First-principles data

HSE06-D3(BJ)//r2SCAN+rVV10 run on amorphous HfO2 with 6.7 OH per 100 Å² of surface, bis(cyclopentadienyl)dimethylhafnium adsorbed on a full inhibitor layer of (dimethylamino)trimethylsilane (bound by SiMe3(NMe2) + H* → SiC3H9* + C2H7N; 2.5 per nm²), less one molecule per cell,, slab cell with a surface area of 1.19 nm² (remark: not checked against measurements; one patch of a glass that a learned potential made) finished: ΔE_ads for the molecularly adsorbed state (negative = stable) = -1.28 eV